Computed values

1. ZrO2 in the tetragonal P42/nmc structure with Ca replacing 3.12% of the cations, charge-balanced by vacancies on 1.56% of the O sites, clamped to the polar phase's (111) plane at +1% biaxial strain, in its own lowest orientation, one quasi-random Zr31CaO63 cell: HSE06 on r²SCAN+rVV10 geometries (remark: not checked against measurements) highest occupied level relative to that of the polar Pca2_1 film, aligned at the anions -0.11 eV, conduction band edge relative to that of the polar Pca21 film, with levels aligned at the anions 0.36 eV
2. Ge (space group Fd-3m), Si on Ge's site at the 90° Shockley partial, Burgers vector 1/6⟨112⟩, line along ⟨110⟩, glide plane (111), core structure: glide set, with the double-period reconstruction, one defect per 16.1 Å of line: r²SCAN (remark: this method missed its lab check in Si) binding energy to the dislocation in charge state 0 (positive = attractive) 0.08 eV
3. CH3NCH* dissociation into CH3N* + CH* on the silicon-terminated (210) surface of HfSi (b < c < a setting): RPBE//rev-vdW-DF2 Ea from the adsorbed reactant 1.08 eV
4. clean (100)-oriented TiN surface, reaction RuCp2 → C10H9Ru* + H* (by C-H scission, on the surface's metal atoms; RuCp2 = bis(cyclopentadienyl)ruthenium) at a full inhibitor layer of pyridine (bound by pyridine → C5H4N* + ½ H2; 4.5 per nm²), 1.78 nm² cell, gas at 10 Pa: transition-state theory on optB88-vdW//r²SCAN+rVV10 (remark: not checked against measurements; from a constrained structure, not a true saddle; other bonds change too; with estimated vibrations) log10 of the rate constant from the adsorbed state in s⁻¹ at 250 °C -31.3
5. P replacing Si at a (011) twin boundary in NiSi (MnP-type), 3.01 solute atoms per nm²: r²SCAN + Landauer transport (remark: this method missed its lab check on pure metals' clean boundaries; may not be converged) additional specific resistance due to the solute 0.020 fΩ m², specific resistance 1.86 fΩ m², R̄ 51.2 %, Landauer conductance per unit cross-sectional area 0.2751 ×10¹⁵ S/m²
6. gaseous AlMeF2, name: difluoro(methyl)aluminium: B2GP-PLYP-D3(BJ)//ωB97X-D3(BJ) vertical IP 11.92 eV, adiabatic ionization energy 10.68 eV
7. diamond cubic Si (space group Fd-3m), Gd on Si's site, charge +1, Gd relaxed off the site, no free-carrier scattering, 1e20 defects/cm³: r²SCAN + T-matrix and Boltzmann transport (remark: this method missed its lab check on dopants that give free carriers) drop in κ_lat at T = 300 K 73 %, additional thermal resistivity at 300 K 16 m K/kW
8. Ru substituting for Al at the Σ5 (310)[001] symmetric tilt grain boundary in RuAl with the CsCl structure, most stable site, one antisite atom per 0.84 nm²: r²SCAN shortest Ru-Al interatomic distance around the antisite 2.39 Å, minimum Ru-Ru interatomic distance measured from the antisite atom 2.63 Å, Bader atomic charge, Ru antisite atom -0.89 e, Ru antisite Hirshfeld magnetic moment 0.00 μB, atomic volume of the Ru antisite from Voronoi tessellation 15.3 Å³
9. the reaction HCHO* → HCO* + H* on Al-terminated γ-TiAl(110): rev-vdW-DF2 (remark: this method missed its lab check) Ea from the adsorbed reactant 0.77 eV, Ea,app (from the gas-phase reactant) -1.38 eV
10. TiO2 (rutile), (110) film strained 25% of the way to the lattice of IrO2, space group P42/mnm, the ideal rutile cell's axes a ≤ b: PBEsol on r²SCAN+rVV10 geometries (remark: this method missed its lab check; its symmetry isn't settled; one mode may be slightly unstable) ε∞ along a 7.57, clamped-ion permittivity along the b axis 7.57, c-axis electronic dielectric constant 8.89
11. gaseous TiCl3Br: PBE0-D3(BJ) Ti-Cl bond distance, center to ligand 2.162 Å, Ti-Br bond distance, center to ligand 2.311 Å, IAO atomic charge at the Ti centre 1.14 e, Bader partial charge on the Ti centre 2.03 e
12. alpha-Al2O3 (space group R-3c), F on O's site next to F on O's site, in its lowest form at each charge: DD-r²SCAN (remark: not checked against measurements) relaxation volume in charge state 0 9.9 Å³, biaxial strain coefficient of the formation energy, (001) plane, tensile strain positive, charge state q = 0 -382 meV/%, rate of change of the formation energy with uniaxial-stress tensile strain along [100], q = 0, lowest value over orientations -165 meV/%, highest slope of formation energy vs. tensile strain among defect orientations, uniaxial stress along [100], charge 0 -75 meV/%
13. a 6-atom Al cluster on 4H-SiC(0001), with one H on each top Si atom, lowest form found, unreacted with the surface: GGA-PBEsol (remark: the same calculation in r2SCAN+rVV10 missed its lab check; a larger cell may hold a lower, longer shape) energy gain per atom on clustering of isolated adatoms (positive if clustering is favourable) 1.74 eV, ΔE per atom relative to bulk metal 1.51 eV, average binding energy per atom of the supported cluster, free-atom reference (positive = bound) 2.30 eV, energy required to break up into separate 4- and 2-atom clusters on the surface 3.81 eV, energy required to break up into separate 3- and 3-atom clusters on the surface 4.41 eV
14. SiF4(ads) on Si0.5Ge0.5(100)-(2×1)-Cl, with two Cl per dimer, one on each atom, coverage 0.82 per nm², intact: r²SCAN+rVV10 (remark: not checked against measurements; one random arrangement of the alloy) E_ads (negative for stable adsorption) -0.19 eV
15. Cu(111) (clean surface), reaction [C6H5S]* + Ru(EtCp)2 → EtCp* + [C6H5S]Ru(EtCp) (Ru(EtCp)2 = bis(ethylcyclopentadienyl)ruthenium) at a full inhibitor layer of benzenethiol (bound by PhSH → C6H5S* + ½ H2; 5.4 per nm²), 1.48 nm² cell: rev-vdW-DF2//r²SCAN+rVV10 (remark: not checked against measurements; a surface atom is drawn up, over an unknown barrier) reaction energy to the fully separated products, referenced to the separated reactants 3.55 eV
16. a-In-Zn-O (cation ratio In:Zn = 5:1), In atom (bonded to 5 O and 1 H; to 5 O without the defect; 1.92 Å from the defect) at interstitial H (charge -1; as H on metal; nearest metals In at 1.9 Å, In at 1.9 Å, In at 2.1 Å, In at 3.0 Å and In at 3.2 Å): HSE06 on r²SCAN geometries (remark: such values missed their lab check, which had only other elements; a learned potential made the glass; usually not the lowest form at this charge) C_Q(¹¹⁵In) -109 MHz
17. vapor-phase elimination of atomic H from C2H5Cl to give CH2ClCH2, parent molecule: chloroethane: CCSD(T)//ωB97X-D3(BJ) (remark: not checked against measurements) dissociation energy at 0 K 4.30 eV
18. NiAl(110) (clean surface), surface Ni atom (bonded to H, 6 Al and 4 Ni; 0.2 Å below the adsorbate-free surface's top heavy atom; one of 3 alike) beside reacted trisilylamine (split into H7NSi3 (on Al and Ni) and 2 × H (on Ni)), coverage 1.08 per nm²: RPBE ΔSCF on r²SCAN+rVV10 geometries (remark: its lab check passed, but had no case like this; other products may be lower) Ni 2p3/2 binding energy (referenced to the Fermi level, calibrated to one measured line) 852.81 eV, EB(Ni 2p3/2) − EB(substrate Ni 2p3/2) -0.06 eV
19. the aqueous cleavage of the In-Sb bond of InCl2(H2O)-SbH2 (a cluster model of InSb) by acid hydrolysis with H3O⁺, 3 further explicit waters, etchant at 1 mol/L, hydrolysis: B3LYP-D4/C-PCM (remark: this method missed its lab check; the metal has fewer neighbors than in many solids, so may react far more easily than its film; the metal may hold too few waters; ωB97M-V's barriers on metals are below measured ones) Gibbs free energy rise ΔG (25 °C, between the two barrier-defining points of ωB97M-V) 102.6 kJ/mol
20. 2H-molybdenum disulphide (space group P63/mmc), Fe_i center, with the pure elements as reservoirs: rev-vdW-DF2 with HSE06 band edges (remark: a lower state may be missing; not checked against measurements) formation energy (EF = Eg/2) 1.68 eV, favored charge state for the Fermi level at the gap center 0.00 e
21. CO adsorbed on Ru(10-15) precovered with 8.9 CO per nm², 1.35 nm² cell: r²SCAN+rVV10//rev-vdW-DF2 (remark: the same calculation in rev-vdW-DF2 missed its lab check on clean surfaces; the layer rearranges into a higher form than its reference, and a lower one may exist; the search may have missed a lower arrangement of the layer) adsorption energy (negative values indicate binding) -2.04 eV, coverage-induced change in adsorption energy from the clean surface (positive if weaker) 0.36 eV
22. isolated neutral Cl–Zr atom pair, lowest electronic state found: scalar-relativistic r²SCAN E(HOMO) at a distance of 0.25 Å -3.96 eV, E(HOMO) at a distance of 0.3 Å -4.04 eV, E(HOMO) at a distance of 0.35 Å -3.63 eV, E(HOMO) at a distance of 0.4 Å -3.13 eV, E(HOMO) at a distance of 0.45 Å -2.90 eV, E(HOMO) at a distance of 0.5 Å -2.98 eV
23. Y,Ta-codoped polar orthorhombic Hf0.5Zr0.5O2 (Pca2₁) with 3.12% Y and 3.12% Ta on the cation sites, stress-free, one quasi-random Hf15Zr15YTaO64 cell, uniform polarization reversal with oxygen crossing the cation planes, through Pbcm: r²SCAN+rVV10 average relative displacement of anions and cations on polarization reversal 0.695 Å, average effective charge carried by an anion during switching -2.03 e
24. adsorbed CHCHCHCHC on W(110): RPBE//rev-vdW-DF2 (remark: the same calculation in rev-vdW-DF2 missed its lab check) formation energy relative to CH4(g) and H2(g) 4.67 eV
25. an adatom of Se on the S face on free-standing monolayer WSSe (Janus 2H): dielectric-dependent range-separated hybrid r²SCAN (remark: a charge is only barely stable; such values missed their lab check) (+1/0) donor level above the valence band 0.07 eV, (+1/0) donor level below the conduction band 2.69 eV, defect level ε(+1/0) with respect to the vacuum level -6.04 eV, (0/-1) acceptor level above the valence band 2.75 eV, (0/-1) acceptor level below the conduction band 0.02 eV, defect level ε(0/-1) with respect to the vacuum level -3.37 eV
26. gaseous Mo(NH2)4⁻, doublet, anion of: tetraamidomolybdenum: PBE0-D3(BJ)//ωB97X-D3(BJ) (remark: a ground state's spin is unsure) change in electronic energy from doublet to quartet 0.01 eV
27. aqueous reaction of HCl with Ti(OH)3-NH2 (a model cluster for the oxidised surface of titanium nitride) that breaks the Ti–N bond, 3 further explicit waters, etchant at 1 mol/L, its parts already together, a path on which the metal first binds the new group: ωB97M-V/C-PCM//B3LYP-D4 (remark: this method missed its lab check; includes the metal's uptake of water; the metal may hold too few waters) ΔG(separated reactants → reactant complex) at 25 °C -67.7 kJ/mol, relative Gibbs energy of TS1 (Ti-Cl formation, 25 °C, separated reactants taken as zero) 45.5 kJ/mol, ΔG(INT1) at 25 °C relative to separated reactants (scissile bond intact, incoming non-water ligand coordinated to the metal) 28.3 kJ/mol, G(TS2, 2 H transfers) − G(separated reactants) at 25 °C 40.8 kJ/mol, free energy of intermediate 2, with the bond unbroken and a new non-aqua ligand on the metal centre, relative to the isolated reactants at 25 °C -67.4 kJ/mol, Gibbs energy ΔG of the Ti–N bond-breaking transition state TS3 at 25 °C referenced to infinitely separated reactants -28.0 kJ/mol
28. NH2* + O* → NH* + OH* over the Ni-terminated δ-Ni2Si (100) surface (cell axes b < a < c): rev-vdW-DF2 (remark: not checked against measurements) ΔEr (each adsorbed species calculated separately) 0.49 eV
29. homogeneous gas-phase protolytic reaction between SiH2Cl2 and HN(CH3)2 producing SiH2ClN(CH3)2 and HCl: transition-state theory with Eckart tunneling on PBE0-D3(BJ)//ωB97X-D3(BJ) (remark: the same calculation in ωB97M-V missed its lab check on rates) log₁₀ of the rate coefficient in cm³ molecule⁻¹ s⁻¹ at 100 °C in the high-pressure limit -14.4, log₁₀ of the rate coefficient in cm³ molecule⁻¹ s⁻¹ at 200 °C in the high-pressure limit -14.4, log₁₀ of the rate coefficient in cm³ molecule⁻¹ s⁻¹ at 300 °C in the high-pressure limit -14.4, log₁₀ of the rate coefficient in cm³ molecule⁻¹ s⁻¹ at 400 °C in the high-pressure limit -14.3
30. hydroxyl-covered wurtzite-type ZnO(0001) with 5.6 bridged OH groups per nm², band of the O-H stretch of OH bonded to three Zn (2 modes per cell) at the reacting site before the step O-H* + SiMe3(NMe2) → O-SiMe3* + HNMe2, 1.1 nm² cell: rev-vdW-DF2 (remark: not checked against measurements; the slab has an unscreened polarization field) IR band intensity per simulation cell (electric field along the surface normal) 1.7 km/mol
31. amorphous In-Ga-Zn-O (In:Ga:Zn = 2:1:3), Zn atom (neighbours O at 1.94, 1.95, 1.97 and 2.06 Å; nearest metal In at 3.06 Å; 2.56 Å from the defect) at an O vacancy holding one H (charge 0; as H on metal; the missing O was bonded to 2 In, 1 Ga and 1 Zn; nearest metals In at 1.7 Å, In at 1.8 Å, Ga at 2.5 Å, Zn at 2.6 Å and Zn at 3.2 Å): r²SCAN (remark: a learned potential made the glass; this form is never the stable one in HSE06) s-orbital spin population in the atom's PAW sphere -0.002 electrons, α minus β p-electron population in the atom's PAW sphere -0.002 electrons, local d spin magnetization in the PAW sphere 0.005 electrons
32. the first transition state in the aqueous cleavage of the Si-H bond of Si(SiH3)3-H (a cluster model of silicon) by NH2O⁻, 3 further explicit waters, etchant at 1 mol/L, associative path; at this point: Si-O forms: ωB97M-V/SMD//B3LYP-D4 Wiberg bond index of the Si–H bond to the leaving group 0.92, partial charge on the central Si from IAO population analysis 0.15 e, leaving-hydrogen IAO charge -0.12 e, bond order (Wiberg) of the nascent Si–O bond 0.15